First-principles data

Q: What does SevenNet-l3i5 (machine-learned potential) give for a nanosheet of CrCl₃ (under an in-plane biaxial strain of +3%)?
A: The minimum optical phonon frequency ω_min at the Γ point (imaginary modes negative) is 105.1 cm⁻¹.

Q: What does PET-OMat-S (machine-learned potential) give for Ge₃Si₂C (P3m1) (under biaxial strain of +1% in the (112̄0) plane)?
A: The energy relative to the unstrained structure is 2.107 meV atom⁻¹ and the direction-averaged in-plane stress σip (positive for tension) is 1.784 GPa.